{"compound": "Rb2HfTeO6", "space_group": "Fm-3m", "method": "r2SCAN shifted to the HSE06 gap", "long-wavelength refractive index": 1.95, "electronic contribution to the dielectric constant": 3.80, "index of refraction n for 589 nm light": 1.98, "Abbe's number": 39, "energy at which direct absorption first reaches 1 per micrometre [eV]": 4.90, "calculated offset of the absorption onset above the band gap [eV]": 0.92}